Simulation summary

- SiO2 (silicon(IV) oxide) in Pna2_1, +3.6% strain along the [010] axis, no transverse cell relaxation: PET-OMat-S (machine-learned potential) energy relative to the unstrained cell 3.571 meV/atom, uniaxial stress, positive in tension 2.008 GPa
- Ca2SbTaO6 in I4/m: DFT-LDA hole mass (harmonic mean over directions) 0.351 m_e